Compound & Symmetry & Case & Functional & Result \\
\hline
As$_{2}$S$_{2.688}$Se$_{0.312}$ & P2$_{1}$/c & configurationally random alloy & HSE06 & computed band gap 2.6 eV \\
Ca2SiSe4 & Pnma & interstitial H & r2SCAN+rVV10 with HSE06 band edges & transition level above valence band (+1/-1) 1.81 eV; transition level below conduction band (+1/-1) 1.65 eV \\